| Crystal | Space group | Theory | E_f [eV/atom] |
|---|---|---|---|
| TiTaNb2C4 | I-4m2 | PET-OMAD-S (machine-learned potential) | -0.8 |
| ZrTi2NbN4 | P4mm, #99 | MACE-MPA-0 (machine-learned potential) | -1.5 |